RPA@r2SCAN predicts that NaPbIrH$_6$ [P3m1, no. 156] has a formation energy of -0.07 eV/atom. RPA@r2SCAN gives TiNbMo4 [P-3m1] a formation energy of -0.09 eV/atom. TPSS gives CGe$_2$Pb$_4$Si [I$\bar{4}$2m, no. 121] (remark: doubtful: it includes the strain energy of another functional's geometry) a formation energy of 0.72 eV/atom. HSE predicts that RuPdNi2 [P4/mmm] (remark: doubtful: a missing or small moment may come from starting with too little spin, or none) has a formation energy of 0.36 eV/atom. GGA-PBEsol predicts that BaTaP$_2$ [R$\bar{3}$m, no. 166] has a formation energy of -0.83 eV/atom. HSE predicts that AlNi$_4$Sb [F$\bar{4}$3m, no. 216] (remark: doubtful: it includes the strain energy of another functional's geometry) has a formation energy of -0.05 eV/atom. GGA-PBEsol gives Sb$_3$GaN$_2$As$_2$ [Cmm2, no. 35] a formation energy of 0.37 eV/atom. HSE predicts that Hg$_4$MgZnSe$_4$Te$_2$ [C222, no. 21] has a formation energy of -0.55 eV/atom. DFT-LDA predicts that SrMgCu [P4/nmm, no. 129] has a formation energy of 0.00 eV/atom. r²SCAN predicts that Cd6S5Se [P31m] has a formation energy of -0.82 eV/atom. MS0 gives Zn$_2$PCl$_2$ [C2/m, no. 12] (remark: doubtful: the cell isn't fully relaxed) a formation energy of -0.71 eV/atom. r²SCAN predicts that AlAsO4 [I41md] has a formation energy of -2.21 eV/atom. Experimentally, AlAsO4 (P3121) has a formation enthalpy of -1431.1 kJ/mol (298.15 K).